According to r²SCAN on HSE06 geometries, a Fe substitutional on Ga next to a N interstitial in wurtzite gallium nitride [P63mc] (charge -1, spin 3/2, about Cs symmetry, nucleus: N with 1 N at 1.39 Å, 2 Ga at 1.86 to 2.03 Å and 1 Fe at 1.91 Å, part of the defect, 1.91 Å from the atom with the most spin, mean of 2 alike) (remark: in a test radical the isotropic part was over 25% off the all-electron value) has an isotropic ¹⁴N hfcc of 0.68 MHz and a ¹⁴N anisotropic hyperfine constant b (A∥ = a + 2b) of -2.05 MHz. At the r²SCAN on HSE06 geometries level, Zn on Al's site next to a vacancy of N in wurtzite AlN [P63mc] (charge +1, spin 1/2, about Cs symmetry, nucleus: N with 4 Al at 1.85 to 1.91 Å, 1.85 Å from the atom with the most spin, mean of 2 alike) (remark: in a test radical the isotropic part was over 25% off the all-electron value) shows an isotropic ¹⁴N hfcc of 6.00 MHz and a ¹⁴N anisotropic hyperfine constant b (A∥ = a + 2b) of 1.67 MHz. At the DD-PBE0 on HSE06 geometries level, a C substitutional on N next to a N vacancy in hexagonal boron nitride (at the measured lattice, charge +1, spin 1/2, about Cs symmetry, nucleus: N with 3 B at 1.41 to 1.47 Å, 2.48 Å from the atom with the most spin) shows an isotropic ¹⁴N hfcc of 1.62 MHz, a ¹⁴N anisotropic hyperfine constant b (A∥ = a + 2b) of 2.35 MHz, a ¹⁴N quadrupole coupling constant e²qQ/h of -0.72 MHz and a ∫(ρ↑ − ρ↓) dV over the atom's Voronoi cell of 0.043 electrons.